{"formula": "Na₂Tl₃RuO₆", "sg": "C2/m", "xc": "DFT (r2SCAN)", "T_Curie [K]": 296, "MFA critical temperature Tc [K]": 381, "Curie–Weiss temperature [K]": 381, "spin wave stiffness parameter Dsw [meV Å²]": 1190, "exchange stiffness A [pJ/m]": 3.6}
{"formula": "La2FeCoSi2", "sg": "P-4m2", "xc": "DFT (r2SCAN)", "T_Curie [K]": 324, "spin wave stiffness parameter Dsw [meV Å²]": 2440, "exchange stiffness A [pJ/m]": 2.5}
{"formula": "V₆Si₅", "sg": "Ibam", "xc": "DFT (r2SCAN)", "T_Curie [K]": 97, "MFA critical temperature Tc [K]": 116, "Curie–Weiss temperature [K]": 116, "spin wave stiffness parameter Dsw [meV Å²]": 709, "exchange stiffness A [pJ/m]": 2.7}
{"formula": "NbCr3Ga2C2", "sg": "P3m1", "xc": "DFT (r2SCAN)", "T_Curie [K]": 410}
{"formula": "EuCuScSeS₂", "sg": "Cmcm", "xc": "r²SCAN+U", "T_Curie [K]": 5.9, "spin wave stiffness parameter Dsw [meV Å²]": 1.9}
{"formula": "Ti₄SnSe₈", "sg": "R3̄m", "xc": "DFT (r2SCAN)", "T_Curie [K]": 134}
{"formula": "EuYAgTe₃", "sg": "Cmcm", "xc": "r²SCAN+U", "T_Curie [K]": 2.5, "MFA critical temperature Tc [K]": 3.5, "Curie–Weiss temperature [K]": 3.5, "bandwidth of the spin-wave dispersion [meV]": 0.40}
{"formula": "V₅W₄Pd", "sg": "P4/mmm", "xc": "DFT (r2SCAN)", "T_Curie [K]": 116}